Calculated properties

monoclinic ordered Cr<sub>2</sub>Al<sub>0.5</sub>In<sub>0.5</sub>B<sub>2</sub> [C2/m, monoclinic] was studied in r²SCAN, where its ρ equals 6.543 g/cm^3, its mean nearest-neighbour distance equals 2.032 Å, its unit-cell edge length a equals 5.867 Å, its lattice parameter b equals 5.903 Å, its lattice parameter c equals 5.943 Å and its conventional unit cell angle β equals 104.2 °. Within r²SCAN, orthorhombic ordered KTlSe<sub>0.5</sub>S<sub>1.5</sub> [Fmm2, orthorhombic] is found to have a ρ of 5.042 g/cm^3, a mean nearest-neighbour distance of 2.793 Å, a unit-cell edge length a of 6.975 Å, a lattice parameter b of 11.23 Å, a lattice parameter c of 11.14 Å and an average distance from Se to its 2 nearest neighbors of 2.680 Å. Within r²SCAN, RbMgCl3 [Pm-3m] (+0.5% biaxial strain in the (110) plane) is found to have a ρ of 2.842 g/cm^3, a mean nearest-neighbour distance of 2.712 Å, a shortest center-to-vertex distance in the Rb coordination polyhedron of 3.528 Å, a maximum first-shell Rb–neighbour separation r<sub>max</sub> of 3.557 Å and a strain along the (110) plane normal of -0.321 %. Experimentally, unstrained RbMgCl3 (6H, P63/mmc) has a density of 2.77 g/cm³ (single crystal). trigonal Br6 In1 Mn1 V1 [P312, trigonal] was studied in GGA-PBEsol, where its ρ equals 4.444 g/cm^3, its mean nearest-neighbour distance equals 2.608 Å, its unit-cell edge length a equals 6.669 Å, its lattice parameter c equals 6.792 Å and its average nearest-neighbor distance at the 2-coordinate Br site equals 2.574 Å. orthorhombic Ag1 La4 Li1 Mg6 [Fmm2, orthorhombic] was studied in r²SCAN, where its ρ equals 4.127 g/cm^3, its mean nearest-neighbour distance equals 3.137 Å, its unit-cell edge length a equals 6.719 Å, its lattice parameter b equals 10.63 Å, its lattice parameter c equals 18.39 Å and its average nearest-neighbor distance at the 11-coordinate Li site equals 3.344 Å. Within r²SCAN, cubic Cu3 Ti1 [Pm-3m, cubic] is found to have a ρ of 7.564 g/cm^3, a mean nearest-neighbour distance of 2.645 Å, a unit-cell edge length a of 3.741 Å and an average nearest-neighbor distance at the 12-coordinate Cu site of 2.645 Å. monoclinic I4 In1 Li2 Na1 [P2/m, monoclinic] was studied in r²SCAN, where its ρ equals 4.162 g/cm^3, its mean nearest-neighbour distance equals 3.117 Å, its unit-cell edge length a equals 7.783 Å, its lattice parameter b equals 4.456 Å, its lattice parameter c equals 8.010 Å and its conventional unit cell angle β equals 108.7 °. Within r²SCAN, AgAsSe [Pnma] is found to have a ρ of 5.655 g/cm^3, a mean nearest-neighbour distance of 2.440 Å, a unit-cell edge length a of 12.38 Å, a lattice parameter b of 4.011 Å, a lattice parameter c of 6.190 Å and an average nearest-neighbor distance at the 4-coordinate As site of 2.520 Å. Within r²SCAN, tetragonal Au1 Lu2 O2 [I4/mmm, tetragonal] is found to have a ρ of 11.61 g/cm^3, a mean nearest-neighbour distance of 2.388 Å, a unit-cell edge length a of 3.783 Å, a lattice parameter c of 11.57 Å and an average nearest-neighbor distance at the 4-coordinate Lu site of 2.177 Å. hexagonal Al6 Ga2 Mn1 [P-62m, hexagonal] was studied in r²SCAN, where its ρ equals 4.269 g/cm^3, its mean nearest-neighbour distance equals 2.528 Å, its unit-cell edge length a equals 7.109 Å, its lattice parameter c equals 3.166 Å and its average nearest-neighbor distance at the 9-coordinate Mn site equals 2.478 Å. orthorhombic Ge2 Sn1 [Pnnm, orthorhombic] was studied in r²SCAN, where its ρ equals 6.249 g/cm^3, its mean nearest-neighbour distance equals 2.590 Å, its unit-cell edge length a equals 6.283 Å, its lattice parameter b equals 7.058 Å, its lattice parameter c equals 3.163 Å and its average nearest-neighbor distance at the 6-coordinate Sn site equals 2.862 Å. In2Sc3P4N [Cm] was studied in r²SCAN, where its ρ equals 4.419 g/cm^3, its mean nearest-neighbour distance equals 2.463 Å, its unit-cell edge length a equals 12.32 Å, its lattice parameter b equals 3.584 Å, its lattice parameter c equals 9.390 Å and its conventional unit cell angle β equals 114.4 °.